{"formula": "amorphous phase of In-Ga-Zn-O with 5:1:3 cation stoichiometry", "case": "H atom (of a hydroxyl; nearest O at 0.982 and 1.88 Å; its O has In at 2.20 Å (which has 6 O), In at 2.29 Å (5 O)) at interstitial H (charge -1; as a hydroxyl; nearest metals In at 2.5 Å, In at 2.6 Å, In at 2.6 Å, In at 2.7 Å and Zn at 3.4 Å)", "xc": "DFT (r2SCAN)", "remark": "such values missed their lab check, which had only other elements; a learned potential made the glass; it may ionize in a larger cell; metals trap two of the electrons, and in HSE06 such forms are almost never as stable as charge +1; includes a lasting rearrangement of the glass", "²H quadrupole coupling constant C_Q [MHz]": 0.242, "ηQ": 0.08}
{"formula": "Sc(cyclo[CCHCHCHCH])Cp adsorbed on Sc/Si-terminated ScSi(010) (axes c < a < b)", "xc": "rev-vdW-DF2", "remark": "the program warned about an electronic state", "net Bader charge of the adsorbate [e]": -0.89, "ΔΦ upon adsorption (1 adsorbate per 1.6 nm²) [eV]": -0.03, "highest harmonic wavenumber of the adsorbate [1/cm]": 3135}
{"formula": "alpha-quartz SiO2", "sg": "P3221", "case": "As on Si's site next to Ga on Si's site, charge 0", "xc": "DFT (r2SCAN)", "remark": "such values missed their lab check", "initial-state chemical shift of the oxygen 1s binding energy for one atom 3.0 Å from the centre of the defect, referenced to the perfect lattice [eV]": 1.50, "initial-state ΔEB(Si 2p), defective minus perfect crystal, for a single atom 3.5 Å from the defect centre (lower signed value of 2 site types there) [eV]": -0.56, "initial-state Si 2p core-level shift (CLS, binding-energy scale) from pristine bulk for one atom in the shell 3.5 Å from the defect center, higher in value of the shell's 2 site classes [eV]": 0.51, "initial-state chemical shift of the silicon 2p binding energy for one atom 3.8 Å from the centre of the defect, referenced to the perfect lattice [eV]": -0.53, "initial-state chemical shift of the silicon 2p binding energy for one atom 3.9 Å from the centre of the defect, referenced to the perfect lattice [eV]": 0.52, "initial-state chemical shift of the silicon 2p binding energy for one atom 4.2 Å from the centre of the defect, referenced to the perfect lattice [eV]": 0.47}
{"formula": "a-InGaZnO4 (cooling rate 3 K/ps)", "case": "O atom (neighbours Ga at 1.95 Å (which has 4 O), Zn at 1.98 Å (4 O), Ga at 2.06 Å (5 O), Zn at 2.11 Å (4 O); H at 2.26 Å; 2.26 Å from the defect) at interstitial H (charge 0; as H on metal; nearest metals Zn at 1.8 Å, Ga at 2.1 Å, Ga at 2.4 Å, Ga at 2.6 Å and Ga at 3.3 Å)", "xc": "HSE06 on r2SCAN geometries", "remark": "a learned potential made the glass; the structure isn't a minimum in HSE06; this form is never the stable one in HSE06", "spin-up minus spin-down s-electron count in the atomic PAW sphere [electrons]": 0.007, "p spin population ρp inside the atom's PAW sphere [electrons]": 0.129}
{"formula": "polar orthorhombic (Pca21) HfO2 with Ce on 12.5% of the cation sites", "case": "(111) film at 0% biaxial strain, one quasi-random Hf28Ce4O64 cell, single domain, axis 1 the long one and 3 along the polarization as counted from fluorite", "xc": "DFT-PBEsol", "remark": "not checked against measurements", "piezoelectric stress coefficient e33 [C/m²]": -1.40, "piezoelectric stress coefficient e31 [C/m²]": -1.39, "piezoelectric stress coefficient e32 [C/m²]": -1.27, "piezoelectric stress coefficient e15 [C/m²]": -0.15, "piezoelectric stress coefficient e24 [C/m²]": 0.69}
{"formula": "cubic Sc2O3", "sg": "Ia-3", "case": "interstitial C", "xc": "DFT (r2SCAN)", "Q_Bader(C), q = +4 [e]": 2.32, "Q_Bader(C), q = +2 [e]": 1.11, "Q_Bader(C), q = +1 [e]": 0.47, "Q_Bader(C), q = 0 [e]": -0.03}
{"formula": "wurtzite AlN alloyed with Gd at 8.33% of the cation sites", "case": "(0001) thin film, in-plane biaxial strain -1%, one Al44Gd4N48 quasirandom supercell, homogeneous ferroelectric switching along the path through the planar h-BN-like configuration", "xc": "DFT (LDA)", "remark": "not checked against measurements", "polarization switching barrier [meV per formula unit]": 472.1, "end-point energy difference of the switching path (final minus initial) at fixed dopant arrangement [meV per formula unit]": 0.7}
{"formula": "a (100) superlattice of anatase TiO2 and HfO2", "case": "1 and 1 cation planes in turn, stress-free, space group P21/m, the ideal anatase cell's axes, single domain at 0 K and fixed strain", "xc": "DFT (LDA)", "remark": "the same calculation in r2SCAN+rVV10 missed its lab check", "Tr(ε_static)/3": 28.5, "ε⊥(ω = 0) normal to the layers": 26.4, "static relative permittivity along the a axis": 26.7, "static permittivity in the b direction": 41.8, "c-axis static dielectric constant": 16.8}
{"formula": "H solute at the Σ5 (210)[001] STGB in bcc Mo", "case": "GB solute coverage = 1.13 atoms nm⁻²", "xc": "DFT-PBEsol", "remark": "the same calculation in r2SCAN missed its lab check", "impurity segregation energy at its preferred segregation site, relative to its preferred site in bulk molybdenum (negative if bound) [eV]": -0.93}
{"formula": "diamond cubic elemental silicon", "sg": "Fd-3m, cubic", "case": "C–Au complex (C_{i}–Au_{Si}), charge 0, spin 3/2, about Cs symmetry, nucleus: Si with 4 Si at 2.32 to 2.36 Å, 3.39 Å from the atom with the most spin, mean of 2 alike", "xc": "r2SCAN on HSE06 geometries", "remark": "a state with opposed spins is lower; the ground state is unsure", "Voronoi spin population of the atom [electrons]": 0.075}
{"formula": "CO2 on the Si-terminated tetragonal MoSi2(112) surface at an initial O coverage of 7.3 atoms/nm²", "case": "slab area 1.24 × 10⁻¹⁴ cm² per cell", "xc": "r2SCAN+rVV10//rev-vdW-DF2", "remark": "the same calculation in rev-vdW-DF2 missed its lab check on clean surfaces; the surface itself rearranges; the layer rearranges into a lower form than its reference; the layer has a lower arrangement that the search missed; may include a further rebuilding of the surface", "adsorption energy E_ads (negative = bound) [eV]": -2.05, "weakening of adsorption relative to the clean surface (positive if weaker) [eV]": -1.13}
{"formula": "aluminum- and fluorine-doped tetragonal HfO2 (space group P42/nmc) with Al on 3.12% of the cation sites and F on 1.56% of the anion sites", "case": "stress-free, Hf31AlO63F SQS supercell, one configuration", "xc": "HSE06 on r2SCAN+rVV10 geometries", "remark": "the same calculation in r2SCAN+rVV10 missed its lab check; the tetragonal cell is distorted, and is tetragonal only on average", "relative energy (polar Pca2_1 phase = 0) [meV per formula unit]": 47.1}
{"formula": "the reaction CH2* → CH* + H* on Ir(111) precovered with 3.9 C per nm²", "case": "1.03 nm² cell", "xc": "optB88-vdW//rev-vdW-DF2", "remark": "the same calculation in rev-vdW-DF2 missed its lab check on clean surfaces' barriers; the search may have missed a lower arrangement of the layer; the clean surface's value is doubtful", "ETS(covered) − ETS(clean), both relative to the gas phase [eV]": 0.32}
{"formula": "ordered Hf0.5Zr0.5O2", "sg": "Pc, monoclinic", "case": "substitutional Si impurity at the Hf site, polar orthorhombic phase, Hf and Zr in alternate (001) planes, charge 0, C1 symmetry, local vibrational mode: the 3rd highest of 3, mostly of atoms other than the defect's Si", "xc": "DFT (r2SCAN)", "remark": "its lab check passed, but had no case like this; the structure may be metastable in r2SCAN", "harmonic wavenumber [1/cm]": 852, "ω_harm (defect ²⁸Si → ³⁰Si) [1/cm]": 851}
{"formula": "pristine TiN(100)", "case": "reaction MoF6 → MoF6* (between the inhibitors) at a full inhibitor layer of aniline (bound by aniline → C6H6N* + ½ H2; 4.5 per nm²), less one molecule per cell,, 1.78 nm² of surface per supercell", "xc": "rev-vdW-DF2//r2SCAN+rVV10", "remark": "not checked against measurements; the top may be a constrained point on the way into the layer", "transition-state level, with the zero of energy at the separated reactants [eV]": -1.03}
{"formula": "gaseous V(NtBu)(OMe)3", "xc": "PBE0-D3(BJ)", "electric dipole moment [D]": 3.47, "HOMO level [eV]": -7.45, "calculated HOMO–LUMO gap [eV]": 6.45, "zero-point vibrational energy (ZPVE) [kJ mol⁻¹]": 663.0, "standard molar entropy at 298 K [J/(mol K)]": 580, "harmonic frequency of the strongest IR band [1/cm]": 1156}
{"formula": "hydroxylated monoclinic HfO2(001), with 7.6 bridging OH per nm²", "case": "reaction O-H* + WF6 → O-WF5* + HF (first ligand exchange), simulation box cross-sectional area: 1.06 nm2", "xc": "rev-vdW-DF2//r2SCAN+rVV10", "remark": "r2SCAN+rVV10 missed its lab check on barriers; a barrierless path may exist; other bonds change too; the saddle may be that of another motion", "activation barrier (from an intermediate) [eV]": 0.94, "energy of the activated complex with the isolated reactants taken as zero [eV]": -0.29, "reverse barrier (from an intermediate) [eV]": 0.96}
{"formula": "Cu", "sg": "Fm-3m", "case": "in biaxial tension in (111), equal strains in the plane, free along its normal", "xc": "DFT (r2SCAN)", "strain along the plane normal under 0.8% biaxial strain [%]": -0.6, "strain along the plane normal under 2% biaxial strain [%]": -1.4, "strain along the plane normal under 4% biaxial strain [%]": -2.9, "strain along the plane normal under 6% biaxial strain [%]": -4.4, "strain along the plane normal under 8% biaxial strain [%]": -6.0, "strain along the plane normal under 10% biaxial strain [%]": -7.6}
{"formula": "aluminium nitride", "sg": "P63mc, hexagonal", "case": "recoil event initiated on the nitrogen sublattice, B4 (wurtzite) structure, knock-on atom with 4 bonds to Al, 192-atom box at 0 K, knock-on direction [-0.37 1 -0.63 0.32], 20° from aiming at a first neighbour, Al atom at forward distance 1.8 Å and lateral offset 0.7 Å, one simulation with 39.1 eV initial kinetic energy", "xc": "RPBE on r2SCAN geometries", "remark": "not checked against measurements", "maximum potential energy along the trajectory relative to the perfect crystal [eV]": 28.87}
{"formula": "elementary step cyclo-CH(SiCl3)CHCHCHCH* → (Cp)* + SiCl3* on the Si termination of PtSi(011) (cell axes b < a < c)", "xc": "rev-vdW-DF2", "remark": "this method missed its lab check; only an estimate, as no saddle converged", "energy barrier for the surface reaction from the adsorbed initial state [eV]": 2.12, "Ea,app (from the gas-phase reactant) [eV]": -0.03}
{"formula": "Co", "sg": "P63/mmc", "case": "(11-28) surface, unreconstructed, vicinal to (0001)", "measured": "Co (Fm-3m): mean surface energy 1.95 J/m² (solid-vapour, near melting point)", "xc": "r2SCAN+rVV10 on rescaled PBEsol geometries", "remark": "not checked against measurements", "surface energy σ [J/m^2]": 2.93}
{"formula": "asymmetric grain boundary in MnP-type NiSi with boundary planes (-1 -3 5) and (-2 0 1) and a misorientation angle of 64°", "xc": "DFT (r2SCAN)", "largest interstitial void radius (void center to nearest nucleus) [Å]": 2.14}
{"formula": "CoCp(CO)2 adsorbed on bare monoclinic ZrO2(-111)", "case": "non-dissociative adsorption, θ = 0.75 nm⁻²", "xc": "r2SCAN+rVV10", "net Bader charge of the adsorbate [e]": -0.10, "adsorption-induced vacuum level shift [eV]": -0.19}
{"formula": "4-layer stack of BN in Ab Ba Ac Ca stacking", "case": "sites labeled bottom to top, uppercase for anions and lowercase for cations", "xc": "rev-vdW-DF2", "remark": "not checked against measurements", "valence band edge Ev relative to the vacuum above the top surface [eV]": -5.897, "CBM vs. vacuum (top surface) [eV]": -1.730}
{"formula": "the aqueous cleavage of the Si-Si bond of SiH2(OH)-Si(GeH3)3 (a cluster model of SiGe) by F⁻", "case": "3 further explicit waters, etchant at 1 mol/L, associative path", "xc": "ωB97M-V/C-PCM//B3LYP-D4", "remark": "this method missed its lab check; in ωB97M-V/SMD it lies below a neighboring minimum, so is no barrier from that side", "G_rel of the second TS (Si–Si bond rupture, 25 °C, zero at the isolated reactants) [kJ mol⁻¹]": 10.5}
{"formula": "gas-phase DEA reaction SOF + e⁻ → SO + F⁻", "xc": "ωB97M-V//ωB97X-D3(BJ)", "remark": "not checked against measurements", "thermodynamic energy threshold E_thr at 0 K [eV]": 0.38}
{"formula": "orthorhombic tritantalum pentanitride", "case": "Cr interstitial", "xc": "DD-RSH-CAM", "remark": "a lower state may be missing; less sure for a partly filled d or f shell; this method missed its lab check", "(+3/+2) CTL above the VBM [eV]": 0.75, "(+3/+2) CTL below the CBM [eV]": 1.55}
{"formula": "amorphous In-Ga-Zn oxide (In:Ga:Zn = 2:1:1)", "case": "Zn atom (bonded to 4 O; 3.48 Å from the defect) at an O vacancy (charge 0; the missing O was bonded to 1 In, 1 Ga and 1 Zn; nearest metals Ga at 1.5 Å, In at 1.7 Å, Zn at 2.0 Å, Ga at 3.1 Å and Zn at 3.5 Å)", "xc": "HSE06 on r2SCAN geometries", "remark": "such values missed their lab check; a learned potential made the glass", "⁶⁷Zn quadrupolar coupling constant C_Q [MHz]": 12.5}
{"formula": "solution-phase reaction H2O + SiHBr(SiH3)2 → HBr + SiH(OH)(SiH3)2 (solvent: water)", "case": "purely implicit solvation in pure water, undissociated molecules at 1 M", "xc": "PBE0-D3(BJ)/SMD//B3LYP-D4", "remark": "checked against only a few measurements", "G(products) − G(reactants) at 25 °C [kJ mol⁻¹]": 26.2}
{"formula": "thermally driven ALD of Rh on Rh(111) with rhodium 2,4-pentanedionate, Rh(C5H7O2)3, followed by NH3", "case": "doses: 10 Pa for 2 s then 100 Pa for 10 s, with 5 s purges, acac: acetylacetonate", "xc": "a mean-field microkinetic model on rev-vdW-DF2 (worse than guessing on published processes)", "remark": "this model missed its lab check; the model has no sink for the precursor's carbon, so any that stays limits growth; the precursor may go on decomposing, so the real window may end far lower; the film may be impure", "ALD window start temperature (temperature scan 50 to 400 °C) [°C]": 350}
{"formula": "amorphous Si3N4 with 4.3 NH2 and 4.3 NH per nm²", "case": "reaction N-H* + Mo(PhEt)2 → N-Mo(PhEt)(PhEt·H)* (Mo(PhEt)2 = bis(ethylbenzene)molybdenum), 1.16 nm² cell", "xc": "optB88-vdW//r2SCAN+rVV10", "remark": "r2SCAN+rVV10 missed its lab check on barriers; a lower path may exist; a structure isn't fully relaxed; its edge-sharing tetrahedra may be unusually reactive; one patch of a glass that a learned potential made; the slab has a lower form", "transition-state level, with the zero of energy at the separated reactants [eV]": 0.61}
{"formula": "gas-phase DEA reaction SeHBr + e⁻ → SeBr + H⁻", "xc": "ωB97M-V//ωB97X-D3(BJ)", "remark": "not checked against measurements", "thermodynamic energy threshold E_thr at 0 K [eV]": 2.19}